Calculations on LaPt5 intermetallic in P6/mmm, hexagonal with PBEsol yield a density of 16.93 g/cc, an average nearest-neighbour interatomic distance of 2.750 Å, a unit-cell parameter a of 5.375 Å, a c lattice constant of 4.369 Å and a mean first-shell distance at the Pt site of 2.682 Å. Experimentally, LaPt5 (P6/mmm) has a = 5.386, c = 4.378 Å (Cu5Ca type).